BaGaAl [P3m1, no. 156], neutral Ba self-interstitial (Ba_i), simulation box of 54 atoms
functional: HSE06 hybrid DFT
electronic DOS in a window of about ±0.4 eV centered on the Fermi energy: 0.496 states/eV per atom

BaCaZnIn [F-43m, no. 216], Hf atom occupying a Ca lattice site (Hf_Ca), substituted fraction x = 1/8
functional: DFT (PBEsol)
remark: doubtful
electronic DOS in a window of about ±0.4 eV centered on the Fermi energy: 0.707 states/eV per atom

HfZr2Ti5N4 [Pmm2], P substituting for N (next to 1 Hf and 5 Ti), 1 in 12
functional: OFR2
electronic DOS in a window of about ±0.4 eV centered on the Fermi energy: 0.513 states/eV per atom

Ta4B3Sn [P6_3/mmc, no. 194], neutral Ta vacancy (V_Ta) (6-fold site), simulation box of 48 atoms
functional: TM
electronic DOS in a window of about ±0.4 eV centered on the Fermi energy: 0.295 states/eV per atom